Computed values

Crystal	Space group	Case	Theory	Remark	Result
Ta2O5 (tantalum oxide)	Pmmn, No. 59	substitutional nitrogen on the oxygen site (site 3 of 3), 10% N-doped	LDA	doubtful	net spin moment of the cell 0.143 μB; largest spin moment on one atom 0.040 μB
YbMg2Bi2 intermetallic	P-3m1, No. 164	neutral magnesium monovacancy, -1.2% biaxial strain in the (0001) plane, 30-atom supercell	HSE06+D3(BJ)	doubtful; 4f moments left out	net spin moment of the cell 0.497 μB; largest spin moment on one atom 0.050 μB
ordered Ga0.5Al0.5Te	-	neutral antisite gallium on the tellurium sublattice (next to 3 Ga) in a sheet, biaxial strain ε∥ = -0.8%, cell size 36 atoms	PBEsol	doubtful	net spin moment of the cell 1 μB
HfSiO4	F-43m	Ga substituting for Si, 1 in 4	MS2	-	net spin moment of the cell 1 μB; largest spin moment on one atom 0.109 μB